crystal	space group	case	method	result
tetragonal GaNi2Co	P4/mmm, #123	-	GGA-PBEsol	N(E) within ~0.2 eV of EF 1.075 states/eV per atom; ⟨vF⟩ 2.078 10⁵ m/s; spin polarisation of the electronic states near the Fermi level -68.85 %; modulus of rigidity (Hill average) 77.37 GPa; modulus of elasticity (Hill average) 206.4 GPa; single-crystal elastic constant C11 243.5 GPa
tetragonal Al3Ir4W	P4/mmm, #123	-	GGA-PBEsol	N(E) within ~0.2 eV of EF 0.302 states/eV per atom; modulus of rigidity (Hill average) 128.1 GPa; modulus of elasticity (Hill average) 331.2 GPa; single-crystal elastic constant C11 505.5 GPa; single-crystal elastic constant C12 128.3 GPa; single-crystal elastic constant C13 225.0 GPa
orthorhombic Al3ZnSc2	Pmm2, #25	-	optB88-vdW	N(E) within ~0.2 eV of EF 0.502 states/eV per atom
MgRuGa	Pmmm	+2.4% biaxial strain in the (100) plane	SG4	N(E) within ~0.2 eV of EF 0.698 states/eV per atom; ⟨vF⟩ 4.094 10⁵ m/s; strain energy Es 8.180 meV/atom; average in-plane normal stress (+ tensile, − compressive) 2.911 GPa
tetragonal Ru2LaAlGe2	P4mm, #99	-	HSE06 hybrid DFT	N(E) within ~0.2 eV of EF 0.462 states/eV per atom
hexagonal CuY3Mg3Si2	P-62m, #189	-	HSEsol	N(E) within ~0.2 eV of EF 0.195 states/eV per atom
trigonal ZnPtTi	P-3m1, #164	-	PBEsol+SOC	N(E) within ~0.2 eV of EF 0.396 states/eV per atom
trigonal Zr3HfCN3	P3m1, #156	-	r2SCAN+SOC	N(E) within ~0.2 eV of EF 0.256 states/eV per atom
tetragonal InNiY2	P4/mmm, #123	-	LDA (VWN)+SOC	N(E) within ~0.2 eV of EF 0.681 states/eV per atom
Hf2RhNiCu2Al2	P-4m2	-	HSE06 hybrid DFT	N(E) within ~0.2 eV of EF 0.424 states/eV per atom
Mo6PtRh	Pm-3	-	GGA-PBEsol	N(E) within ~0.2 eV of EF 1.180 states/eV per atom; modulus of rigidity (Hill average) 100.9 GPa; modulus of elasticity (Hill average) 271.0 GPa; single-crystal elastic constant C11 522.9 GPa; single-crystal elastic constant C12 170.3 GPa; single-crystal elastic constant C44 68.21 GPa
rhombohedral AuCo3Ca2	R-3m, #166	-	HSE06 hybrid DFT	N(E) within ~0.2 eV of EF 0.214 states/eV per atom; spin polarisation of the electronic states near the Fermi level 15.99 %; maximum site-projected spin moment 1.893 μB